First-principles data

* ordered Sb₂Se₂.₅S₀.₅, atomically thin sheet: PBEsol+D3(BJ) (remark: doubtful: it includes the strain energy of another functional's geometry) E_mix (reference: Sb₂S₃ and Sb₂Se₃ sheets of the same type) -5.273 meV atom⁻¹
* ordered Zr₀.₅Ti₀.₅Si, (100)-oriented slab, slab thickness of about 10 Å, indexed in the ordered cell, Zr atoms nearest the surface replaced with Ta: DFT (PBEsol) work function Φ 4.1 eV
* rhombohedral perovskite KNbO₃, Sr dopant on a K site, 25% Sr-doped: DFT (PBE) (remark: doubtful) total spin moment per cell 0.250 μ_B, largest local spin magnetic moment μ_spin 0.052 μ_B
* trigonal BaSr₂Ti₃O₉ (P3̄m1, no. 164), neutral O vacancy defect (site 2 of 2), calculated in a cell of 30 atoms: DFT (PBE) mean radial displacement of the defect's first coordination shell (positive outward) 0.188 angstrom, maximum atomic displacement in the host lattice 0.190 angstrom
* trigonal AuCuI₂ (P3m1, no. 156), (112̄0)-oriented surface, t_film = 4.4 Å: PET-OMat-S+D3(BJ) (machine-learned potential) specific surface energy 0.2 J m⁻²
* rhombohedral SnCSi₆ (R3m, no. 160), neutral Sn vacancy defect, 32-atom cell, μi = μi(pure element): vdW-DF-cx (remark: doubtful: it includes the strain energy of another functional's geometry) formation energy E_f 1.7 eV
* orthorhombic NaOH (Pbcm, no. 57), neutral H vacancy defect, 24-atom cell, μi = μi(pure element): PBEsol+D3(BJ) (remark: doubtful: it includes the strain energy of another functional's geometry) formation energy E_f 3.0 eV
* trigonal TaWN₂ (P3m1, no. 156), neutral W vacancy defect, 36-atom supercell at -1.2% equibiaxial strain parallel to (0001), pure elements as reservoirs: revTPSS (remark: doubtful: it includes the strain energy of another functional's geometry) formation energy E_f -1.9 eV
* orthorhombic ordered TiV₂Ta₀.₅Nb₀.₅Si₄ (Amm2, no. 38): PET-MAD-S 1.6 (machine-learned potential) (remark: doubtful: it relaxed to a cell whose proportions differ from the given one's by over 8%) incompressibility 157 GPa
* cubic PtNiSi (F4̄3m, no. 216), Pd dopant on a Pt site, site fraction 1/8: DFT (PBEsol) cell parameter a 5.478 angstrom, average of the 4 shortest interatomic distances from the doping site 2.377 angstrom, relative change in volume per atom -0.069 %
* Li2TaNbO6 (R3): PET-MAD-S 1.6 (machine-learned potential) V/N 10 Å³ per atom
* triclinic NaSc₂AuO₄ (P1̄, no. 2): SevenNet-l3i5 (machine-learned potential) V/N 14 Å³ per atom
* TiSSe, neutral Ti vacancy in a sheet, 36-atom cell: DFT (PBEsol) thickness d from the bottommost to the topmost atom 3.062 angstrom, mean radial displacement of the defect's first coordination shell (positive outward) 0.093 angstrom, maximum atomic displacement in the host lattice 0.268 angstrom
* rhombohedral ordered Hf₀.₅Zr₀.₅NiSn (R3m, no. 160): DFT (PBE) cell parameter a 4.336 angstrom, c-axis length 21.25 angstrom, crystallographic density Dx 8.993 g/cm3, ⟨dNN⟩ 2.646 angstrom, shortest interatomic distance d_min 2.637 angstrom
* gamma-In₂S₃, atomically thin sheet, number of layers: 2: PBE+D3(BJ) cleavage energy 0.3 J m⁻²
* trigonal ordered AlP₀.₅As₀.₅ (P3m1, no. 156): DFT (PBE) calculated Eg 1.8 eV
* tetragonal CoNiCu (I4mm, no. 107), (110)-oriented surface, t_film = 8.8 Å: DFT (PBE) specific surface energy 2.0 J m⁻²
* cubic Pd (Fm3̄m, no. 225), (001)-oriented surface, t_film = 9.8 Å: DFT (PBE) density of electronic states g(E) within roughly 0.2 eV on either side of the Fermi level 2.125 states/eV per atom
* MgCdS2 (P4/mmm), (110) surface, 15.9 Å film: DFT (PBE) valence band maximum below the vacuum level 4.8 eV
* monoclinic InCu₇O₄ (C2/m, no. 12), neutral In antisite on the Cu site (site 3 of 4), calculated in a cell of 24 atoms: HSE06+D3(BJ)-ATM calculated largest spacing between adjacent energy levels near the Fermi level 0.688 eV, calculated E_gap (HOMO-LUMO) 0.688 eV
* cotunnite-type CaH₂ (Pnma, no. 62), neutral interstitial F atom, calculated in a cell of 24 atoms: r2SCAN meta-GGA total spin moment per cell 1 μ_B, largest local spin magnetic moment μ_spin 0.087 μ_B
* monoclinic ordered Sc₀.₈In₀.₂N (C2/m, no. 12), (110)-oriented surface, t_film = 12.1 Å: revPBE valence band maximum below the vacuum level 3.4 eV
* SiSSe (P3m1), sheet, 2 layers: r2SCAN+D3(BJ) (remark: doubtful) electron affinity 5.5 eV
* trigonal MoSeTe (P3̄m1, no. 164): HSE06@PBE calculated minimum direct band gap 1.819 eV
* rammelsbergite (NiAs₂): DFT (PBEsol) density of electronic states g(E) within roughly 0.2 eV on either side of the Fermi level 0.393 states/eV per atom
* orthorhombic CeTe₃ (Cmcm, no. 63), atomically thin sheet, 1L: PBE+D3(BJ) ⟨dNN⟩ 3.147 angstrom, thickness d from the bottommost to the topmost atom 9.054 angstrom, cell parameter a 4.359 angstrom
* orthorhombic K₂SnTe₃ (Cmce, no. 64), (001)-oriented surface, t_film = 8.8 Å: MACE-MPA-0 (machine-learned potential) specific surface energy 0.1 J m⁻²
* trigonal La₂Pd₄CdPb (P3̄m1, no. 164), (101̄0)-oriented surface, t_film = 8.1 Å: revPBE calculated Eg 0.0 eV
* Pd6GeSi2 (P-62m), (10-10) surface, 11.3 Å film: DFT (PBEsol) density of electronic states g(E) within roughly 0.2 eV on either side of the Fermi level 0.258 states/eV per atom
* trigonal Pb₃SSeTe (P3m1, no. 156), Al dopant on a Pb site (next to 3 S and 3 Te), site fraction 1/12: HSE06 hybrid DFT calculated largest spacing between adjacent energy levels near the Fermi level 0.984 eV, calculated E_gap (HOMO-LUMO) 0.000 eV
* Si2CGe (P-4m2): AM05 density of electronic states g(E) within roughly 0.4 eV on either side of the Fermi level 0.185 states/eV per atom
* Zr3Cu4Pb2 (P-62m): DFT (PBE) density of electronic states g(E) within roughly 0.4 eV on either side of the Fermi level 0.429 states/eV per atom